Computed values

At the optB88-vdW//rev-vdW-DF2 level, the reaction Al(acac)* → Al* + acac* on Al-terminated NiAl(100) (acac: acetylacetonate) (remark: this method puts whole depositions too far uphill) shows a reaction energy for separately adsorbed reactants and products of -0.73 eV. At the optB88-vdW//rev-vdW-DF2 level, cyclo[CCCH2CH2CCH(O)CH2CH2]* + O* → cyclo[CCCH2CH2CH(O)CCH2CH]* + OH* on Ir(100) (remark: not checked against measurements) shows a reaction energy for separately adsorbed reactants and products of -0.22 eV. According to RPBE//r2SCAN+rVV10, the reaction O-GeCl3* + Sb(SiMe3)3 → O-GeCl2(Sb(SiMe3)2)* + SiMe3Cl (ligand swap with a co-reactant; following O-H* + GeCl4 → O-GeCl3* + HCl; the grafted Ge is bonded to one O of the surface) on α-cristobalite SiO2(101) with 4.9 Q3 silanols (single Si-OH) per nm² (cell cross-section 1.63 nm² parallel to the surface) (remark: not checked against measurements) has an E(separated products) − E(separated reactants) of -0.84 eV, a reaction energy at the most stable site found, from separated reactants to separated products of -0.99 eV, a reaction energy from separated reactants to adsorbed products, before desorption of -0.62 eV and a product desorption energy of -0.22 eV. According to RPBE//rev-vdW-DF2, the elementary step COOH* → CO2* + H* on CO-covered Rh(211) with 5.6 preadsorbed CO per nm² (1.07 nm² of surface per periodic cell) (remark: not checked against measurements) has a reaction energy for separately adsorbed reactants and products of -0.29 eV.